Calculated properties

mBEEF predicts that a neutral vacancy on the sulfur sublattice (V_S) (next to 2 Ta and 1 Zr) in a sheet of TaZr2S6 (supercell size: 27 atoms, reference: pure elements) (remark: doubtful: it includes the strain energy of another functional's geometry) has a defect formation energy of 2.0 eV.

BEEF-vdW gives a neutral vacancy on the hafnium sublattice (V_Hf) (site 3 of 4) in Zr4Hf4C7N in Cm, no. 8 (supercell size: 48 atoms, reference: pure elements) (remark: doubtful: it includes the strain energy of another functional's geometry) a defect formation energy of 9.4 eV.

PET-OMat-S (machine-learned potential) gives a neutral vacancy on the copper sublattice (V_Cu) (site 3 of 3) in Cu3Ni in C2/m, no. 12 (in the copper-rich limit, using a cell of 32 atoms) a defect formation energy of 1.4 eV.

PET-MAD-S 1.6 (machine-learned potential) gives a neutral Al vacancy (site 6 of 6) in Al6N3P2As in Pm (24-atom cell, from the pure elements) a defect formation energy of 2.8 eV.

r2SCAN gives a neutral Pd-on-Cu antisite (site 5 of 7) in Pd3Cu13 in Amm2 (32-atom cell, Pd-rich) a defect formation energy of -0.1 eV.

PBEsol gives a neutral N interstitial in CaScGa in P4/nmm (24-atom cell, from the pure elements) a defect formation energy of -1.6 eV.

r²SCAN+D3(BJ) gives a neutral Mg vacancy in MgAuF5 in P-1 (28-atom cell, from the pure elements) a defect formation energy of 13.1 eV.

PET-OMat-S (machine-learned potential) predicts that a neutral Al-on-Y antisite in Y3RhAl3Sn2 in P31m (27-atom cell, from the pure elements) has a defect formation energy of 2.0 eV.

PBEsol gives a neutral N vacancy in LiCaN in P42/mmc (24-atom cell, from the pure elements) a defect formation energy of 3.0 eV.

PBEsol gives a neutral sulfur interstitial (S_i) in Zn5HgS6 in P3m1, no. 156 (supercell size: 48 atoms, reference: pure elements) a defect formation energy of 1.6 eV.

AM05 predicts that a neutral indium-on-ytterbium antisite defect (In_Yb) in C15b-type InCu4Yb (supercell size: 24 atoms, reference: pure elements) (remark: doubtful: it includes the strain energy of another functional's geometry) has a defect formation energy of 1.6 eV.

r2SCAN gives a neutral vacancy on the silicon sublattice (V_Si) in Zn3PdY3Si2 in P31m, no. 157 (supercell size: 27 atoms, reference: pure elements) a defect formation energy of 2.3 eV.

r2SCAN gives a neutral titanium-on-molybdenum antisite defect (Ti_Mo) (8-fold site) in MoTi in Pmmn, no. 59 (in the titanium-rich limit, using a cell of 32 atoms) a defect formation energy of 0.3 eV.

AM05 gives a neutral vacancy on the sodium sublattice (V_Na) in NaCl-type sodium hydride (in the hydrogen-rich limit, using a cell of 54 atoms) (remark: doubtful: it includes the strain energy of another functional's geometry) a defect formation energy of 2.6 eV.

PET-OMat-S (machine-learned potential) gives a neutral Al interstitial in CsAlC2O6 in R-3 (40-atom cell, from the pure elements) a defect formation energy of 2.2 eV.

r2SCAN predicts that neutral boron at an interstitial site (B_i) in ZnPt5As in P4/mmm, no. 123 (supercell size: 28 atoms, reference: pure elements) has a defect formation energy of 0.5 eV.